DFT results

| Formula | System | Method | Remark | ¹⁷O QCC (C_Q) [MHz] | EFG asymmetry parameter η |
|---|---|---|---|---|---|
| amorphous InGaZnO4 of low density (5.24 g/cm³) | O atom (bonded to 2 In and 2 Zn; to 2 In and 1 Zn without the defect; 2.85 Å from the defect) at an O vacancy holding one H (charge -1; as H on metal; the missing O was bonded to 2 In and 2 Zn; nearest metals In at 1.5 Å, In at 2.1 Å, Zn at 2.5 Å, Zn at 2.6 Å and Ga at 3.9 Å) | r²SCAN | such values missed their lab check; a learned potential made the glass; metals trap two of the electrons, and in HSE06 such forms are almost never as stable as charge +1 | 2.39 | 0.39 |